{"compound": "MnS", "space_group": "Fm-3m", "system": "(001) surface, 7.4 Å film", "method": "LDA (VWN)", "remark": "not the ground state; doubtful: it includes the strain energy of another functional's geometry", "E_surf [J/m2]": 0.78}
{"compound": "D024 TiPd3(0001) slab", "space_group": "P63/mmc, #194", "system": "d_slab = 11.3 Å", "method": "MEAM (force field)", "E_surf [J/m2]": 2.02}
{"compound": "MoCr2Si6(001) slab", "space_group": "C222, #21", "system": "d_slab = 19.3 Å", "method": "PBE+rVV10L", "remark": "doubtful: it includes the strain energy of another functional's geometry", "E_surf [J/m2]": 2.23}
{"compound": "ordered Hf0.2Ti0.8N(001) slab", "space_group": "Immm, #71", "system": "d_slab = 7.6 Å", "method": "r2SCAN+rVV10", "remark": "doubtful: it includes the strain energy of another functional's geometry", "E_surf [J/m2]": 3.29}
{"compound": "beta-Y2Si2O7", "space_group": "C2/m", "system": "(110) surface, 16.3 Å film", "method": "DFT (PBE)", "E_surf [J/m2]": 0.92}
{"compound": "FeB-type HfSi(100) slab", "space_group": "Pnma, #62", "system": "d_slab = 13.7 Å", "method": "r2SCAN+rVV10", "remark": "doubtful: it includes the strain energy of another functional's geometry", "E_surf [J/m2]": 2.86}
{"compound": "Ga2Al3PAs4", "space_group": "I-4m2", "system": "(100) surface, 8.0 Å film", "method": "DFT (PBEsol)", "E_surf [J/m2]": 0.78}
{"compound": "Cd2AsBr(11-20) slab", "space_group": "P3m1, #156", "system": "d_slab = 8.3 Å", "method": "DFT (PBEsol)", "E_surf [J/m2]": 0.32}
{"compound": "WMo5(100) slab", "space_group": "P2/m, #10", "system": "d_slab = 5.4 Å", "method": "DFT (LDA)", "remark": "doubtful: it includes the strain energy of another functional's geometry", "E_surf [J/m2]": 3.71}
{"compound": "AuSn2(100) slab", "space_group": "Pbca, #61", "system": "d_slab = 7.1 Å", "method": "DFT (LDA)", "remark": "doubtful: it includes the strain energy of another functional's geometry", "E_surf [J/m2]": 0.83}
{"compound": "PdNiGe2", "space_group": "Pmc21", "system": "(010) surface, 12.0 Å film", "method": "optB88-vdW", "remark": "doubtful: it includes the strain energy of another functional's geometry", "E_surf [J/m2]": 1.56}
{"compound": "NiSi(100) slab", "space_group": "Pmmn, #59", "system": "d_slab = 10.4 Å", "method": "DFT (PBEsol)", "E_surf [J/m2]": 1.77}